DFT results

## Mg4Pt2InAl(11-20) surface in P-6m2, no. 187, slab thickness = 9.0 Å
r²SCAN results
theoretical band-gap energy: 0.0 eV

## Ti3Nb13 in Amm2, no. 38, tin dopant on a niobium site (site 3 of 7), 1 of 26 replaced
HISS results
remark: doubtful: the cells may differ in a second way, such as a distortion that only some of them made, so their differences needn't come from the stated change
density of states within about 0.4 eV of the Fermi energy: 1.025 states/eV per atom